Simulation summary

1. 4H-CSi, defect pair of a vacant C site and Si-site vanadium, 4H polytype, charge +2, spin 1/2, on the hexagonal site of C and the quasi-cubic site of Si, about Cs symmetry, nucleus: V with 3 C at 1.93 to 2.06 Å, part of the defect and with the most spin: r²SCAN on HSE06 geometries (remark: transition-metal guests' couplings missed their lab check; the orbital term is left out, and may be large) isotropic ⁵¹V hyperfine coupling a 1.57 MHz, axial ⁵¹V hyperfine coupling b (A∥ = a + 2b) -68.3 MHz
2. a-InGaZnO (In:Ga:Zn = 3:2:1), O atom (bonded to 2 In, 1 Ga and 1 Zn; to 2 In and 1 Ga without the defect; 3.84 Å from the defect) at interstitial H (charge +1; as a hydroxyl; nearest metals Zn at 2.4 Å, In at 2.5 Å, Zn at 2.5 Å, Ga at 2.6 Å and Zn at 2.7 Å): r²SCAN (remark: such values missed their lab check; a learned potential made the glass) quadrupole coupling C_Q of ¹⁷O -1.53 MHz, field-gradient asymmetry η 0.69
3. MoC in P-6m2, Si migration by the vacancy mechanism, on C's site, paired with a vacancy of C: PBEsol on r²SCAN geometries (remark: not checked against measurements; activation energies built on it missed their lab check) migration barrier (within the (001) plane) 2.39 eV, upper bound on the migration barrier (in all three dimensions) 5.32 eV, top of the highest hop in which the guest moves (above the lowest guest-vacancy pair) 1.74 eV
4. amorphous InZnO_x (In/Zn = 1/2), 12 non-hydroxyl O atoms (those within 4 Å of the defect) at interstitial H (charge -1; as a hydroxyl; nearest metals Zn at 2.5 Å, Zn at 2.7 Å, In at 2.8 Å, Zn at 2.8 Å and In at 3.1 Å): r²SCAN (remark: not checked against measurements; a learned potential made the glass; it may ionize in a larger cell; metals trap two of the electrons, and in HSE06 such forms are almost never as stable as charge +1; includes a lasting rearrangement of the glass; without the cell's charged background, about 0.2 eV higher per unit of positive charge) mean initial-state O 1s binding-energy shift (relative to the same atoms without the defect) -0.11 eV
5. fluorinated monoclinic HfO2(-111), with 18.3 F per nm², reaction Hf(OH)2* + F* + H2O(g) → Hf(OH)3* + HF(g) at a top Hf atom (originally bonded to 6 F; already out on the surface, 6.3 Å from its lattice site), in a rebuilt form of the surface, 1.31 nm² cell: HSE06-D3(BJ)//r²SCAN+rVV10 (remark: not checked against measurements; includes a rearrangement of the surface; the surface has many rebuilt forms, and lower ones may exist; the surface is metastable, as it has a lower form) reaction energy of the ligand's uptake -0.08 eV
6. H-covered Ge(111), reaction GaCH3(g) + H* → GaH(CH3)* (insertion in a surface bond) at a surface Ge atom, 1.25 nm² slab cell: HSE06-D3(BJ)//r²SCAN+rVV10 with a ωB97M-V cluster correction (remark: not checked against measurements) activation barrier (from the adsorbed state) 1.11 eV, transition-state energy (relative to the separated reactants) 0.74 eV, reverse barrier 2.10 eV, overall barrier (largest rise from any state to a later one) 1.11 eV
7. HfO2:Lu (Pca2₁, 6.25% cation-site substitution, 1.56% of O sites vacant for charge balance), in-plane lattice fixed to the polar phase's (111) plane at 0% biaxial strain, most stable orientation of this phase, one Hf30Lu2O63 special quasirandom structure: r²SCAN+rVV10 (remark: not checked against measurements) shortest edge of the pseudocubic cell 5.029 Å, middle edge of the pseudocubic cell 5.074 Å, longest edge of the pseudocubic cell 5.234 Å
8. HfO4Si in I4_1/amd, defect pair of a Si-on-Hf antisite defect and Si-site B (Si_Hf–B_Si), charge -2, spin 1/2, about Cs symmetry, nucleus: Hf with 8 O at 2.10 to 2.32 Å, 3.34 Å from the atom with the most spin, mean of 2 alike: HSE net spin on the atom (in its Voronoi cell) 0.002 electrons, net d spin on the atom (in its PAW sphere) 0.002 electrons
9. Ru(EtCp)2 adsorbed on Al/Ru-terminated RuAl(110): rev-vdW-DF2 (remark: this method missed its lab check on binding energies) harmonic free energy of adsorption at 10 Pa (200 °C) 0.03 eV, harmonic free energy of adsorption at 10 Pa (300 °C) 0.32 eV, harmonic free energy of adsorption at 10 Pa (400 °C) 0.61 eV
10. amorphous In-Zn oxide (In:Zn = 1:3), O atom (bonded to 2 In and 1 Zn at 1.97 to 2.13 Å), defect-free, quenched sample 6: HSE06 on r²SCAN geometries (remark: such values missed their lab check; a learned potential made the glass) quadrupole coupling C_Q of ¹⁷O 3.04 MHz
11. monoclinic HfO2 in P21/c, Sr on Hf's site next to interstitial Li, charge -1, atom: Li with 5 O at 1.84 to 2.12 Å and 2 Hf at 2.43 to 2.56 Å, part of the defect: HSE06 ΔSCF on r²SCAN geometries (remark: such values missed their lab check, which had only other elements) core-level Li 1s binding-energy shift (relative to Li on Hf's site at charge -3) 0.48 eV
12. Pt atom dissolved interstitially in amorphous Pd80Si20, relaxation started from the biggest holes in the network, averaged over sites: RPBE on r²SCAN geometries (remark: not checked against measurements; a learned potential made the glass; some hops end in hardly any well) solution energy at the easiest hop's saddle (against bulk Pt) 1.22 eV
13. Si0.5Ge0.5(100) decorated with OH on each dimer's Si atom and H on its Ge atom, zigzag along the row, band of the Ge-H stretch of GeH bonded to three Si (one mode per cell) at the reacting site before the step O-H* + SiMe3(NMe2) → O-SiMe3* + HNMe2, lateral cell size 1.2 nm²: r²SCAN+rVV10 (remark: one random arrangement of the alloy) harmonic wavenumber 2042 cm-1, anharmonic wavenumber (Morse estimate) 1959 cm-1, harmonic wavenumber with D in place of H 1453 cm-1
14. α-cristobalite SiO2(101) surface with 4.9 single silanol groups/nm², reaction O-H* + ZrCp(NMe2)3 → O-Zr(NMe2)3* + CpH (first ligand exchange), periodic cell with a 1.63 nm² cross section: HSE06-D3(BJ)//r²SCAN+rVV10 (remark: r2SCAN+rVV10 missed its lab check on barriers; a barrierless path may exist; a higher saddle may lie on the way) activation barrier (from the adsorbed state) 0.94 eV, transition-state energy (relative to the separated reactants) -0.20 eV
15. a-InGaZnO (In:Ga:Zn = 1:3:2), H on metal at an O vacancy holding one H (charge -1; with two electrons trapped on metals): LAK on r²SCAN geometries (remark: such values missed their lab check, which had only other elements; a learned potential made the glass; some sites may ionize in a larger cell; some sites aren't minima in HSE06; some sites include a lasting rearrangement of the glass; most sites are probably less stable than at charge +1) size of the quadrupole coupling C_Q of ²H (mean over 26 sites) 0.069 MHz, size of the quadrupole coupling C_Q of ²H (lowest of 26 sites) 0.038 MHz, size of the quadrupole coupling C_Q of ²H (highest of 26 sites) 0.090 MHz, scatter (1σ) of the size of the quadrupole coupling C_Q of ²H (over 26 sites) 0.015 MHz, size of the quadrupole coupling C_Q of ²H (mean over the 6 sites where it's bonded to 1 Ga) 0.080 MHz, size of the quadrupole coupling C_Q of ²H (mean over the 9 sites where it's bonded to 1 Ga and 1 Zn) 0.071 MHz
16. bond-breaking step HCHO* → HCO* + hydrogen adatom on ruthenium (0001) with a preadsorbed C2H5 density of 5.9 nm⁻², simulation cell of 1.02 nm² in the surface plane: r²SCAN+rVV10//rev-vdW-DF2 (remark: the same calculation in rev-vdW-DF2 missed its lab check on clean surfaces' barriers) activation barrier from the adsorbed reactant 0.15 eV, energy of the transition state less that on the clean surface, both relative to the gas 0.73 eV